Calculated properties

1. Hf1 N4 Sc4 (R-3m): r²SCAN reflectance at a wavelength of 450 nm 11 %, reflectance at a wavelength of 550 nm 36 %, reflectance at a wavelength of 633 nm 59 %, reflectance at a wavelength of 650 nm 63 %